## MoSi2-type OsAl2, (1 0 0) slab, thickness t = 9.5 Å
HSE12 results
remark: doubtful: it includes the strain energy of another functional's geometry
E_surf: 3.15 J/m^2

## Pd8CuGe2 [Immm], (0 0 1) slab, thickness t = 11.5 Å
SOGGA results
remark: doubtful: it includes the strain energy of another functional's geometry
E_surf: 1.81 J/m^2

## AuCu2Sn4 [R-3m], (0001) slab, thickness t = 8.9 Å
r2SCAN+D3(BJ) results
remark: doubtful: it includes the strain energy of another functional's geometry
E_surf: 0.93 J/m^2

## C11b Ti2Pd, (1 0 1) slab, thickness t = 11.8 Å
mBEEF results
remark: doubtful: it includes the strain energy of another functional's geometry
E_surf: 2.10 J/m^2

## MgMo4Ir5 [P4/mmm], (1 1 0) slab, thickness t = 7.8 Å
r2SCAN+SOC results
remark: doubtful: it includes the strain energy of another functional's geometry
E_surf: 3.05 J/m^2

## TiNbWAl [F-43m], (1 1 0) slab, thickness t = 9.0 Å
PET-OMat-S (machine-learned potential) results
E_surf: 2.09 J/m^2

## CoPtNiSi3 [R3m], (11-20) surface, 3.7 Å film
r2SCAN+rVV10 results
remark: doubtful: the cells may differ in a second way, such as a distortion that only some of them made, so their differences needn't come from the stated change
E_surf: 1.87 J/m^2

## Rb2AgAuH6 [I4/mmm], (100) surface, 11.7 Å film
MS-PBEl results
remark: doubtful: it includes the strain energy of another functional's geometry
E_surf: 0.10 J/m^2

## Cs2CaF4 [I4/mmm], (0 0 1) slab, thickness t = 22.1 Å
HSE06 hybrid DFT results
E_surf: 0.13 J/m^2

## Pd3NiSb8 [R-3], (0001) surface, 11.1 Å film
DFT-LDA results
remark: doubtful: it includes the strain energy of another functional's geometry
E_surf: 1.10 J/m^2

## BeAg2I4 [I-42m], (101) surface, 16.7 Å film
SCAN+rVV10 results
remark: doubtful: it includes the strain energy of another functional's geometry
E_surf: 0.16 J/m^2

## HfNiAl [P-62m], (10-10) slab, thickness t = 11.8 Å
DFT (PBEsol) results
E_surf: 2.43 J/m^2

## Ru3PtAl4 [R-3m], (11-20) slab, thickness t = 10.5 Å
PET-MAD-S 1.6 (machine-learned potential) results
E_surf: 2.41 J/m^2

## PtAgO2 [C2/m], (1 1 0) slab, thickness t = 8.8 Å
DFT (PBEsol) results
E_surf: 1.72 J/m^2

## AlGeO3 [P-31m], (11-20) slab, thickness t = 4.8 Å
PET-OMat-S+D3(BJ) (machine-learned potential) results
E_surf: 1.59 J/m^2

## CrRu2 [Pnma], (010) surface, 4.0 Å film
MACE-MPA-0 (machine-learned potential) results
E_surf: 2.14 J/m^2

## TiSi [Cmmm], (010) surface, 6.2 Å film
DFT (PBEsol) results
E_surf: 1.34 J/m^2

## Y3Au2Zn3 [Cmcm], (010) surface, 10.3 Å film
HSE12 results
remark: doubtful: it includes the strain energy of another functional's geometry
E_surf: 0.98 J/m^2

## Pd4AgO8 [C2/m], (1 1 0) slab, thickness t = 5.2 Å
HSE06 hybrid DFT results
remark: doubtful: it includes the strain energy of another functional's geometry
E_surf: 1.11 J/m^2

## ScIrCoGa [F-43m], (1 1 0) slab, thickness t = 12.9 Å
r2SCAN meta-GGA results
remark: doubtful: the cells may be in different spin or electronic states, so their differences needn't come from the stated change
E_surf: 1.93 J/m^2

## AgSn2Bi [Cmcm], (0 0 1) slab, thickness t = 17.1 Å
HSE06 hybrid DFT results
remark: doubtful: it includes the strain energy of another functional's geometry
E_surf: 0.52 J/m^2

## YAu2Ga2 [P4/nmm], (1 0 0) slab, thickness t = 6.4 Å
DFT (PBEsol) results
E_surf: 1.21 J/m^2

## LaRhBN [P4/nmm], (0 0 1) slab, thickness t = 22.4 Å
r2SCAN+SOC results
remark: doubtful: it includes the strain energy of another functional's geometry
E_surf: 1.05 J/m^2

## Ti2Co3Si [P63/mmc], (10-10) slab, thickness t = 12.4 Å
SOGGA results
remark: doubtful: it includes the strain energy of another functional's geometry
E_surf: 3.07 J/m^2